We ran MVS on ReSnS$_{2}$Se$_{2}$ in P$\bar{3}$m1 and found that its magnetic moment per atom is 0.49 Bohr magnetons per atom.
We ran DFT-HSE06 on VTiO$_{3}$ in R3c and found that its magnetic moment per atom is 0.00 Bohr magnetons per atom.
When CuFeSi in P6$_{3}$/mmc is calculated with mBEEF (remark: not the ground state), the magnetic moment per atom is 0.59 Bohr magnetons per atom.
We ran DFT-HSE06 on Ga$_{4}$Co$_{3}$Pt in R3 (ferromagnetic) and found that its magnetic moment per atom is 0.46 Bohr magnetons per atom.
We ran DFT-PBEsol on RhMnTe in F$\bar{4}$3m and found that its magnetic moment per atom is 1.33 Bohr magnetons per atom.
We ran DFT-PBEsol on Ce₂MnIr₄As₃ in P4̄m2 (remark: not the ground state) and found that its magnetic moment per atom is 0.24 Bohr magnetons per atom.
When Ni$_{3}$Cu$_{2}$Co$_{2}$ in Cm is calculated with DFT-r2SCAN, the magnetic moment per atom is 0.80 Bohr magnetons per atom.
We ran vdW-DF2 on SnFeLaBaO$_{6}$ in Pc (AFM, alternating (001) planes) and found that its magnetic moment per atom is 0.00 Bohr magnetons per atom.
When lanthanum chromite in Imma is calculated with ωB97X, the magnetic moment per atom is 0.00 Bohr magnetons per atom.
When L12 Ni$_{3}$Pt in Pm$\bar{3}$m (+3.6% [110]/[001] shear strain) is calculated with optB86b-vdW+SOC, the magnetic moment per atom is 0.53 Bohr magnetons per atom. Experiment gives unstrained Ni3Pt (Cu3Au type (L1_2), ordered, Pm-3m) a saturation moment per atom of 0.38 μB (annealed, ordered; extrapolated to 0 K).
We ran DFT-PBEsol on In$_{3}$Co$_{4}$Y$_{2}$ in P$\bar{3}$m1 and found that its magnetic moment per atom is 0.34 Bohr magnetons per atom.
We ran DFT-PBEsol on CuNi$_{2}$Zr in I4/mmm (fixed ZrPd$_{2}$Cu cell) and found that its magnetic moment per atom is 0.00 Bohr magnetons per atom.
When Ni$_{7}$Pt in P$\bar{6}$m2 (uniaxial [11$\bar{2}$0] strain of +0.5%) is calculated with DFT-PBEsol, the magnetic moment per atom is 0.60 Bohr magnetons per atom.
We ran DFT-PBEsol on GaIr$_{2}$Mn$_{2}$Ti$_{2}$Si in C222 (collinear up-up-down state) (remark: doubtful) and found that its magnetic moment per atom is 0.09 Bohr magnetons per atom.
When MnCs$_{2}$F$_{2}$Br$_{4}$ in I4/mmm (fixed Cs$_{2}$MnF$_{2}$Cl$_{4}$ cell) is calculated with DFT-HSE06, the magnetic moment per atom is 0.33 Bohr magnetons per atom.
We ran DFT-r2SCAN on Cu$_{7}$Nb in Fm$\bar{3}$m and found that its magnetic moment per atom is 0.23 Bohr magnetons per atom.